First-principles data

ZnAl2Te4 (I-4) by r2SCAN+rVV10 => lattice thermal conductivity in its best direction at 300 K by the Boltzmann equation in r2SCAN 6.53 W/(m K)
wurtzite-stannite Cu2ZnGeS4 (Pmn21) by DFT-r2SCAN => lattice thermal conductivity in its best direction at 300 K by the Boltzmann equation in r2SCAN 9.29 W/(m K)
Be2MgTe3 (Cc), temperature: 300 by r2SCAN+rVV10 => lattice thermal conductivity in its best direction at 300 K by the Boltzmann equation in r2SCAN 15.95 W/(m K), mean lattice thermal conductivity with one isotope of each element at 300 K by the Boltzmann equation in r2SCAN 17.51 W/(m K), share of the heat-carrying phonons' scattering that is by four-phonon collisions at 300 K by the Boltzmann equation in r2SCAN 10.4 %, free path beyond which half of the heat is carried at 300 K by the Boltzmann equation in r2SCAN 129.5 nm, lattice thermal conductivity along a at 300 K by the Boltzmann equation in r2SCAN 15.94 W/(m K), lattice thermal conductivity along b at 300 K by the Boltzmann equation in r2SCAN 14.81 W/(m K)
AgNa3S2 (R-3c), temperature: 300 by DFT-r2SCAN => lattice thermal conductivity in its best direction at 300 K by the Boltzmann equation in r2SCAN 2.76 W/(m K), mean lattice thermal conductivity with one isotope of each element at 300 K by the Boltzmann equation in r2SCAN 1.86 W/(m K), share of the heat-carrying phonons' scattering that is by four-phonon collisions at 300 K by the Boltzmann equation in r2SCAN 8.6 %, free path beyond which half of the heat is carried at 300 K by the Boltzmann equation in r2SCAN 16.8 nm, lattice thermal conductivity along a at 300 K by the Boltzmann equation in r2SCAN 1.40 W/(m K), lattice thermal conductivity along b at 300 K by the Boltzmann equation in r2SCAN 1.40 W/(m K)
CaSr4O5 (R-3m), temperature: 300 by DFT-r2SCAN => lattice thermal conductivity in its best direction at 300 K by the Boltzmann equation in r2SCAN 7.63 W/(m K), mean lattice thermal conductivity with one isotope of each element at 300 K by the Boltzmann equation in r2SCAN 7.46 W/(m K), share of the heat-carrying phonons' scattering that is by four-phonon collisions at 300 K by the Boltzmann equation in r2SCAN 8.2 %, free path beyond which half of the heat is carried at 300 K by the Boltzmann equation in r2SCAN 48.1 nm, lattice thermal conductivity along a at 300 K by the Boltzmann equation in r2SCAN 7.63 W/(m K), lattice thermal conductivity along b at 300 K by the Boltzmann equation in r2SCAN 7.63 W/(m K)
Ag2HgSnTe4 (I-4), temperature: 300 by r2SCAN+rVV10 (remark: without scattering by electrons) => lattice thermal conductivity in its best direction at 300 K by the Boltzmann equation in r2SCAN 0.59 W/(m K), mean lattice thermal conductivity with one isotope of each element at 300 K by the Boltzmann equation in r2SCAN 0.57 W/(m K), lattice thermal conductivity along a at 300 K by the Boltzmann equation in r2SCAN 0.59 W/(m K), lattice thermal conductivity along b at 300 K by the Boltzmann equation in r2SCAN 0.59 W/(m K), lattice thermal conductivity along c at 300 K by the Boltzmann equation in r2SCAN 0.54 W/(m K)
lithium indium telluride (I-42d) by r2SCAN+rVV10 => lattice thermal conductivity in its best direction at 300 K by the Boltzmann equation in r2SCAN 5.28 W/(m K)
kesterite-type copper zinc silicon sulfide by r2SCAN+rVV10 => lattice thermal conductivity in its best direction at 300 K by the Boltzmann equation in r2SCAN 7.05 W/(m K)
Al2CaP2 (P6_3/mmc) by DFT-r2SCAN => lattice thermal conductivity in its best direction at 300 K by the Boltzmann equation in r2SCAN 18.48 W/(m K)
chalcopyrite cadmium germanium arsenide (I-42d), temperature: 300 by r2SCAN+rVV10 => lattice thermal conductivity in its best direction at 300 K by the Boltzmann equation in r2SCAN 7.06 W/(m K), mean lattice thermal conductivity with one isotope of each element at 300 K by the Boltzmann equation in r2SCAN 7.13 W/(m K), share of the heat-carrying phonons' scattering that is by four-phonon collisions at 300 K by the Boltzmann equation in r2SCAN 15.0 %, free path beyond which half of the heat is carried at 300 K by the Boltzmann equation in r2SCAN 229.1 nm, lattice thermal conductivity along a at 300 K by the Boltzmann equation in r2SCAN 7.06 W/(m K), lattice thermal conductivity along b at 300 K by the Boltzmann equation in r2SCAN 7.06 W/(m K) [experiment: thermal conductivity 4.18 W/(m K) (single crystal, in the basal plane)]
Ga2SiTe (I-42d) by DFT-r2SCAN => lattice thermal conductivity in its best direction at 300 K by the Boltzmann equation in r2SCAN 12.30 W/(m K)
GaZn2CuTe4 (I-42m) by DFT-r2SCAN => lattice thermal conductivity in its best direction at 300 K by the Boltzmann equation in r2SCAN 12.24 W/(m K), rise in the lattice thermal conductivity in r2SCAN at 300 K with one isotope of each element 2.47 %
BiLa3O6 (P2_1/c), temperature: 300 by DFT-r2SCAN => lattice thermal conductivity in its best direction at 300 K by the Boltzmann equation in r2SCAN 1.71 W/(m K), mean lattice thermal conductivity with one isotope of each element at 300 K by the Boltzmann equation in r2SCAN 1.64 W/(m K), share of the heat-carrying phonons' scattering that is by four-phonon collisions at 300 K by the Boltzmann equation in r2SCAN 11.3 %, free path beyond which half of the heat is carried at 300 K by the Boltzmann equation in r2SCAN 24.8 nm, lattice thermal conductivity along a at 300 K by the Boltzmann equation in r2SCAN 1.69 W/(m K), lattice thermal conductivity along b at 300 K by the Boltzmann equation in r2SCAN 1.71 W/(m K)
Lu4Sr3O9 (R3) by DFT-r2SCAN => lattice thermal conductivity in its best direction at 300 K by the Boltzmann equation in r2SCAN 4.26 W/(m K)
BeMgSi2P4 (I-4) by DFT-r2SCAN => lattice thermal conductivity in its best direction at 300 K by the Boltzmann equation in r2SCAN 37.09 W/(m K)
HgBaO2 (R-3m) by DFT-r2SCAN => lattice thermal conductivity in its best direction at 300 K by the Boltzmann equation in r2SCAN 9.91 W/(m K), rise in the lattice thermal conductivity in r2SCAN at 300 K with one isotope of each element 0.48 %